Calculated properties

H$_2$O adsorbed on the W(110) surface | detailed balance with unit sticking on rev-vdW-DF2 (remark: this method missed its lab check on binding energies) | log10 of the desorption rate constant in s⁻¹ (200 °C): 8.2 | log10 of the desorption rate constant in s⁻¹ (300 °C): 9.3 | log10 of the desorption rate constant in s⁻¹ (400 °C): 10.1
SiH$_3$F* on Si-terminated t-WSi$_2$(112) | detailed balance with unit sticking on optB88-vdW//rev-vdW-DF2 (remark: the same calculation in rev-vdW-DF2 missed its lab check on binding energies) | log10 of the desorption rate constant in s⁻¹ (200 °C): 11.8 | log10 of the desorption rate constant in s⁻¹ (300 °C): 12.2 | log10 of the desorption rate constant in s⁻¹ (400 °C): 12.5
SiI$_3$OH* on Si-terminated t-MoSi$_2$(112) | detailed balance with unit sticking on r2SCAN+rVV10//rev-vdW-DF2 (remark: the same calculation in rev-vdW-DF2 missed its lab check on binding energies) | log10 of the desorption rate constant in s⁻¹ (200 °C): 9.3 | log10 of the desorption rate constant in s⁻¹ (300 °C): 10.7 | log10 of the desorption rate constant in s⁻¹ (400 °C): 11.8
AlFI$_2$ on Al/Co-terminated CoAl(110) | detailed balance with unit sticking on r2SCAN+rVV10//rev-vdW-DF2 (remark: the same calculation in rev-vdW-DF2 missed its lab check on binding energies; an adsorbate has partly split; some starts fell apart, so it may be short-lived; the slab's lower magnetic state isn't used) | log10 of the desorption rate constant in s⁻¹ (200 °C): -23.2 | log10 of the desorption rate constant in s⁻¹ (300 °C): -16.1 | log10 of the desorption rate constant in s⁻¹ (400 °C): -11.2
adsorbed HF on Si–Ti-terminated C54-TiSi$_2$(131) (lattice constants ordered a < b < c) | detailed balance with unit sticking on RPBE//rev-vdW-DF2 (remark: the same calculation in rev-vdW-DF2 missed its lab check on binding energies) | log10 of the desorption rate constant in s⁻¹ (200 °C): 9.6 | log10 of the desorption rate constant in s⁻¹ (300 °C): 10.5 | log10 of the desorption rate constant in s⁻¹ (400 °C): 11.1
AlHF$_2$ adsorbed on the Ir(111) surface | detailed balance with unit sticking on rev-vdW-DF2 (remark: this method missed its lab check on binding energies; a bond is so stretched that an adsorbate may be little more than its pieces) | log10 of the desorption rate constant in s⁻¹ (200 °C): -10.0 | log10 of the desorption rate constant in s⁻¹ (300 °C): -5.4 | log10 of the desorption rate constant in s⁻¹ (400 °C): -2.3
C$_2$H$_4$ adsorbed on the Rh(111) surface | detailed balance with unit sticking on rev-vdW-DF2 (remark: this method missed its lab check on binding energies) | log10 of the desorption rate constant in s⁻¹ (200 °C): 3.3 | log10 of the desorption rate constant in s⁻¹ (300 °C): 5.4 | log10 of the desorption rate constant in s⁻¹ (400 °C): 6.9
C$_2$H$_6$ adsorbate on the Si termination of TiSi(210) (axis convention b < c < a) | detailed balance with unit sticking on optB88-vdW//rev-vdW-DF2 (remark: the same calculation in rev-vdW-DF2 missed its lab check on binding energies) | log10 of the desorption rate constant in s⁻¹ (200 °C): 11.1 | log10 of the desorption rate constant in s⁻¹ (300 °C): 11.7 | log10 of the desorption rate constant in s⁻¹ (400 °C): 12.0
Zn(iPr-amd)(C2H5) adsorbed on Co(0001), iPr-amd: N,N'-diisopropylacetamidinate | detailed balance with unit sticking on r2SCAN+rVV10//rev-vdW-DF2 (remark: the same calculation in rev-vdW-DF2 missed its lab check on binding energies) | log10 of the desorption rate constant in s⁻¹ (200 °C): -7.1 | log10 of the desorption rate constant in s⁻¹ (300 °C): -2.3 | log10 of the desorption rate constant in s⁻¹ (400 °C): 1.1
MoOF adsorbed on the Mo(110) surface | detailed balance with unit sticking on r2SCAN+rVV10//rev-vdW-DF2 (remark: the same calculation in rev-vdW-DF2 missed its lab check on binding energies) | log10 of the desorption rate constant in s⁻¹ (200 °C): -40.3 | log10 of the desorption rate constant in s⁻¹ (300 °C): -30.1 | log10 of the desorption rate constant in s⁻¹ (400 °C): -23.0
CH$_3$CH$_2$CH$_2$CH$_3$* on Si-terminated CoSi$_2$(111) | detailed balance with unit sticking on r2SCAN+rVV10//rev-vdW-DF2 (remark: the same calculation in rev-vdW-DF2 missed its lab check on binding energies) | log10 of the desorption rate constant in s⁻¹ (200 °C): 12.1 | log10 of the desorption rate constant in s⁻¹ (300 °C): 12.6 | log10 of the desorption rate constant in s⁻¹ (400 °C): 13.0
SiH2Cl2 adsorbed on Si-terminated Mo3Si(110) | detailed balance with unit sticking on r2SCAN+rVV10//rev-vdW-DF2 (remark: the same calculation in rev-vdW-DF2 missed its lab check on binding energies; some starts fell apart, so it may be short-lived) | log10 of the desorption rate constant in s⁻¹ (200 °C): -0.3 | log10 of the desorption rate constant in s⁻¹ (300 °C): 2.7 | log10 of the desorption rate constant in s⁻¹ (400 °C): 4.8
HCl adsorbed on Al-terminated Al3Ti(110) | detailed balance with unit sticking on r2SCAN+rVV10//rev-vdW-DF2 (remark: the same calculation in rev-vdW-DF2 missed its lab check on binding energies) | log10 of the desorption rate constant in s⁻¹ (200 °C): 11.4 | log10 of the desorption rate constant in s⁻¹ (300 °C): 11.7 | log10 of the desorption rate constant in s⁻¹ (400 °C): 11.9
CO adsorbed on Pt(111) | detailed balance with unit sticking on RPBE//rev-vdW-DF2 (remark: the same calculation in rev-vdW-DF2 missed its lab check on binding energies) | log10 of the desorption rate constant in s⁻¹ (200 °C): 1.8 | log10 of the desorption rate constant in s⁻¹ (300 °C): 4.2 | log10 of the desorption rate constant in s⁻¹ (400 °C): 6.0
C2H4 adsorbed on Al/Ni-terminated NiAl(110) | detailed balance with unit sticking on r2SCAN+rVV10//rev-vdW-DF2 (remark: the same calculation in rev-vdW-DF2 missed its lab check on binding energies) | log10 of the desorption rate constant in s⁻¹ (200 °C): 9.7 | log10 of the desorption rate constant in s⁻¹ (300 °C): 10.7 | log10 of the desorption rate constant in s⁻¹ (400 °C): 11.4
HCOOH adsorbed on the Ru(10$\bar{1}$5) surface | detailed balance with unit sticking on RPBE//rev-vdW-DF2 (remark: the same calculation in rev-vdW-DF2 missed its lab check on binding energies; some starts fell apart, so it may be short-lived) | log10 of the desorption rate constant in s⁻¹ (200 °C): 12.0 | log10 of the desorption rate constant in s⁻¹ (300 °C): 12.9 | log10 of the desorption rate constant in s⁻¹ (400 °C): 13.4
Al(acac)(CH$_3$)$_2$ fragment (acac = acetylacetonate) on the Al/Rh-terminated RhAl(110) surface, acac: acetylacetonate | detailed balance with unit sticking on optB88-vdW//rev-vdW-DF2 (remark: the same calculation in rev-vdW-DF2 missed its lab check on binding energies) | log10 of the desorption rate constant in s⁻¹ (200 °C): 4.9 | log10 of the desorption rate constant in s⁻¹ (300 °C): 7.8 | log10 of the desorption rate constant in s⁻¹ (400 °C): 9.8
adsorbed atomic I on Al-terminated Al$_3$Ta(110) | detailed balance with unit sticking on r2SCAN+rVV10//rev-vdW-DF2 (remark: the same calculation in rev-vdW-DF2 missed its lab check on binding energies) | log10 of the desorption rate constant in s⁻¹ (200 °C): -16.7 | log10 of the desorption rate constant in s⁻¹ (300 °C): -11.4 | log10 of the desorption rate constant in s⁻¹ (400 °C): -7.7
HN(CH$_3$)$_2$ on Co/Si-terminated CoSi(100) | detailed balance with unit sticking on r2SCAN+rVV10//rev-vdW-DF2 (remark: the same calculation in rev-vdW-DF2 missed its lab check on binding energies; the slab's lower magnetic state isn't used) | log10 of the desorption rate constant in s⁻¹ (200 °C): 0.7 | log10 of the desorption rate constant in s⁻¹ (300 °C): 3.5 | log10 of the desorption rate constant in s⁻¹ (400 °C): 5.5
Al(C2H5)I2 adsorbed on Al-terminated γ-TiAl(110) | detailed balance with unit sticking on r2SCAN+rVV10//rev-vdW-DF2 (remark: the same calculation in rev-vdW-DF2 missed its lab check on binding energies; some starts fell apart, so it may be short-lived; the slab's lower magnetic state isn't used) | log10 of the desorption rate constant in s⁻¹ (200 °C): -3.6 | log10 of the desorption rate constant in s⁻¹ (300 °C): 0.1 | log10 of the desorption rate constant in s⁻¹ (400 °C): 2.6
CH$_3$CHNCH$_3$ on the Si-terminated IrSi(011) surface (axes b < a < c) | detailed balance with unit sticking on RPBE//rev-vdW-DF2 (remark: the same calculation in rev-vdW-DF2 missed its lab check on binding energies) | log10 of the desorption rate constant in s⁻¹ (200 °C): 10.5 | log10 of the desorption rate constant in s⁻¹ (300 °C): 11.6 | log10 of the desorption rate constant in s⁻¹ (400 °C): 12.4
CO adsorbed on Al-terminated RuAl(100) | detailed balance with unit sticking on optB88-vdW//rev-vdW-DF2 (remark: the same calculation in rev-vdW-DF2 missed its lab check on binding energies) | log10 of the desorption rate constant in s⁻¹ (200 °C): 6.6 | log10 of the desorption rate constant in s⁻¹ (300 °C): 8.0 | log10 of the desorption rate constant in s⁻¹ (400 °C): 9.0
BH$_3$ adsorbed on the Cu(111) surface | detailed balance with unit sticking on optB88-vdW//rev-vdW-DF2 (remark: the same calculation in rev-vdW-DF2 missed its lab check on binding energies) | log10 of the desorption rate constant in s⁻¹ (200 °C): 3.0 | log10 of the desorption rate constant in s⁻¹ (300 °C): 5.3 | log10 of the desorption rate constant in s⁻¹ (400 °C): 6.8
NO on Ni-terminated δ-Ni$_2$Si(100), axes b < a < c | detailed balance with unit sticking on rev-vdW-DF2 (remark: this method missed its lab check on binding energies) | log10 of the desorption rate constant in s⁻¹ (200 °C): -6.6 | log10 of the desorption rate constant in s⁻¹ (300 °C): -2.7 | log10 of the desorption rate constant in s⁻¹ (400 °C): 0.0